Within HSE06, V_O in TiN(111)/a-HfO2/TiN(111) with 5.2 additional O/nm² (3.6 angstrom from the electrode's outer atomic plane at interface no. 1, inside non-crystalline HfO2, bonding partners 4 Hf, 8.6×10¹³ per square centimetre) (remark: one site in one model; includes a wider rearrangement of the stack; includes a false magnetism of the electrode; far spins add noise; not checked against measurements) is found to have a formation energy at the electrode's Fermi level (against O2 molecules) of 5.75 eV, a scavenging energy to move this site's O into the electrode (negative if favourable) (between the electrode's inner atoms) of 6.74 eV, a scavenging energy to move this site's O into the electrode (negative if favourable) (in a vacancy of N that the electrode already has) of 1.34 eV and an energy to move this site's O to the nearer interface (negative if favourable) of 0.20 eV. A Zr atom (bonded to 5 O at 2.04 to 2.15 Å and 2 Pt at 2.83 to 3.41 Å; 2.5 Å into the amorphous ZrO2 from the electrode's outer plane) in a stack of Pt(111)/amorphous ZrO2/Pt(111) stack was studied in r²SCAN ΔSCF (remark: atoms' shifts narrowly missed their lab check; one small model of the interface; the shift's zero is unsure by a few tenths of an eV), where its core-level Zr 3d binding-energy shift (relative to the mean line 3 to 5.5 Å from the metal in the amorphous ZrO2) equals -0.49 eV.